Calculated properties

compound  case  functional  remark  In 1s binding energy shift in the initial-state approximation, relative to the In mean in the pristine film [eV]  initial-state In 1s core-level binding energy shift relative to the same atom in the defect-free structure [eV]
InGaZnO$_{4}$ in the amorphous phase  In atom (bonded to 6 O; 2.94 Å from the defect) at an O vacancy holding two H (charge 0; as two H on metals; the missing O was bonded to 3 In and 1 Zn; nearest metals Zn at 1.9 Å, In at 2.2 Å, In at 2.2 Å, In at 2.3 Å and Zn at 3.0 Å)  r2SCAN meta-GGA  not checked against measurements; a learned potential made the glass; with the core hole its sign may differ  0.01  0.05
a-In–Ga–Zn–O with cation ratio In:Ga:Zn = 4:2:3  In atom (with a share of the trapped electrons; neighbours O at 2.16, 2.18, 2.25 and 2.38 Å; nearest metal Zn at 2.70 Å; 5.1 Å from the defect) at interstitial H (charge -1; as a hydroxyl; nearest metals In at 2.4 Å, In at 2.5 Å, Ga at 2.9 Å, Ga at 2.9 Å and In at 3.1 Å)  r2SCAN meta-GGA  not checked against measurements; a learned potential made the glass; it may ionize in a larger cell; metals trap two of the electrons, and in HSE06 such forms are almost never as stable as charge +1; includes a lasting rearrangement of the glass; without the cell's charged background, about 0.2 eV higher per unit of positive charge; with the core hole its sign may differ  -0.07  -0.14
a-In–Ga–Zn–O with cation ratio In:Ga:Zn = 4:1:1  In atom (with a share of the trapped electrons; neighbours O at 2.12, 2.25, 2.27 and 2.64 Å; nearest metal In at 3.19 Å; 2.48 Å from the defect) at interstitial H (charge -1; as a hydroxyl; nearest metals In at 2.5 Å, Zn at 2.6 Å, In at 2.7 Å, In at 2.7 Å and In at 3.0 Å)  r2SCAN meta-GGA  not checked against measurements; a learned potential made the glass; it may ionize in a larger cell; metals trap two of the electrons, and in HSE06 such forms are almost never as stable as charge +1; without the cell's charged background, about 0.2 eV higher per unit of positive charge; with the core hole its sign may differ  0.09  -0.31
a-In-Zn-O (cation ratio In:Zn = 1:2)  In atom (bonded to 6 O; 2.81 Å from the defect) at an O vacancy holding two H (charge +2; as one H on metal and a hydroxyl; the missing O was bonded to 2 In and 2 Zn; nearest metals Zn at 2.0 Å, In at 2.1 Å, In at 2.6 Å, Zn at 3.0 Å and Zn at 3.0 Å)  r2SCAN meta-GGA  not checked against measurements; a learned potential made the glass; without the cell's charged background, about 0.2 eV higher per unit of positive charge; with the core hole its sign may differ  0.02  0.32
amorphous In-Ga oxide (In:Ga = 3:1)  In atom (bonded to 5 O; to 6 O without the defect; 3.99 Å from the defect) at an O vacancy holding one H (charge +1; as H on metal; the missing O was bonded to 1 In and 2 Ga; nearest metals Ga at 1.7 Å, In at 2.2 Å, Ga at 2.4 Å, Ga at 2.7 Å and Ga at 3.5 Å)  r2SCAN meta-GGA  not checked against measurements; a learned potential made the glass; without the cell's charged background, about 0.2 eV higher per unit of positive charge; with the core hole its sign may differ  -0.04  0.20
In$_{2}$O$_{3}$ in the amorphous phase  In atom (bonded to 6 O; 2.79 Å from the defect) at interstitial H (charge +1; as a hydroxyl; nearest metals In at 2.6 Å, In at 2.7 Å, In at 2.8 Å, In at 2.9 Å and In at 3.1 Å)  r2SCAN meta-GGA  not checked against measurements; a learned potential made the glass; without the cell's charged background, about 0.2 eV higher per unit of positive charge; with the core hole its sign may differ  -0.06  0.23
a-In–Ga–Zn–O with cation ratio In:Ga:Zn = 2:1:2  In atom (neighbours O at 2.03, 2.14, 2.15 and 2.63 Å; H at 1.75 Å; nearest metal In at 2.99 Å; 1.75 Å from the defect) at an O vacancy holding one H (charge +1; as H on metal; the missing O was bonded to 2 In and 2 Zn; nearest metals In at 2.1 Å, In at 2.3 Å, Zn at 2.5 Å, Zn at 3.1 Å and In at 3.7 Å)  r2SCAN meta-GGA  not checked against measurements; a learned potential made the glass; without the cell's charged background, about 0.2 eV higher per unit of positive charge; with the core hole its sign may differ  0.15  -0.11
a-In–Ga–Zn–O with cation ratio In:Ga:Zn = 5:1:3  In atom (bonded to 6 O; 3.46 Å from the defect) at an O vacancy (charge 0; the missing O was bonded to 3 In and 1 Ga; nearest metals In at 2.0 Å, In at 2.1 Å, In at 2.3 Å, Ga at 2.6 Å and In at 3.5 Å)  r2SCAN meta-GGA  not checked against measurements; a learned potential made the glass; it may ionize in a larger cell; with the core hole its sign may differ  -0.05  -0.12